DFT results

DFT-r2SCAN run on an O vacancy in amorphous In-Ga oxide (In:Ga = 1:2), 180-atom sample no. 3 (remark: a learned potential made the glass; not checked against measurements) finished: long-range E_m from the lowest-energy site in the +2 charge state = 1.02 eV
DD-PBE0 run on interstitial H in amorphous In-Ga oxide (In:Ga = 3:1), 180-atom sample no. 5 (remark: a learned potential made the glass; the activation energy is too high, to judge by measurements) finished: long-range E_m from the lowest-energy site in the +1 charge state = 1.61 eV
DD-PBE0 run on O vacancy in low-density a-InGaZnO4 (density 5.53 g/cm³), number of atoms: 168, sample index: 4 (remark: a learned potential made the glass; not checked against measurements; the highest saddle's energy is only estimated; corrected for the glass's own relaxation) finished: long-range E_m from the lowest-energy site in the +2 charge state = 1.25 eV
DD-PBE0 run on amorphous In2O3 with an O vacancy, number of atoms: 180, sample index: 7 (remark: a learned potential made the glass; not checked against measurements; corrected for the glass's own relaxation) finished: long-range E_m from the lowest-energy site in the +2 charge state = 1.57 eV
DD-PBE0 run on interstitial H in amorphous In-Ga-Zn oxide (In:Ga:Zn = 2:1:2), 161-atom sample no. 4 (remark: a learned potential made the glass; the activation energy is too high, to judge by measurements; corrected for the glass's own relaxation) finished: long-range E_m from the lowest-energy site in the +1 charge state = 1.31 eV
DFT-r2SCAN run on interstitial H in amorphous In-Ga-Zn oxide (In:Ga:Zn = 1:1:4), mean over samples (remark: a learned potential made the glass; the activation energy is too high, to judge by measurements) finished: long-range E_m from the lowest-energy site in the +1 charge state = 1.21 eV
DD-PBE0 run on H interstitial in amorphous Ga-Zn-O (Ga:Zn = 1:1), number of atoms: 162, sample index: 1 (remark: a learned potential made the glass; the activation energy is too high, to judge by measurements) finished: long-range E_m from the lowest-energy site in the +1 charge state = 1.42 eV
DFT-r2SCAN run on interstitial H in amorphous Ga2O3, 180-atom sample no. 3 (remark: a learned potential made the glass; the activation energy is too high, to judge by measurements) finished: long-range E_m from the lowest-energy site in the +1 charge state = 1.33 eV